Calculated properties

F on O's site next to P on Ge's site in alpha-quartz GeO2 (P3121) was studied in PBE0, where its pairing energy for F(O)[+1] + P(Ge)[+1] -> (F(O)-P(Ge))[+2] (energy released on pairing) equals -0.55 eV. An interstitial H atom complexed with an interstitial H atom (H(i)–H(i)) in rhombohedral perovskite AlLaO3 was studied in HSE06, where its pairing energy for E_F at the VBM (energy released on pairing) equals 0.06 eV and its pairing energy for E_F at midgap (energy released on pairing) equals 0.06 eV.